We ran DFT (PBEsol) on Al$_{2}$In$_{2}$PAsSb$_{2}$ [Fmm2] (+2% uniaxial deformation along [100]) and found that its wavenumber of the lowest-lying optical phonon at the Brillouin zone centre (negative if imaginary) is 57.61 1/cm.